Simulation summary

Task: estimate the optB88-vdW//rev-vdW-DF2 result for the reaction Rh(CH3)Cl2* + H* → RhCl2* + CH4* on Rh(111) (remark: the same calculation in rev-vdW-DF2 missed its lab check).
Answer: activation barrier with respect to the separately adsorbed reactants 0.52 eV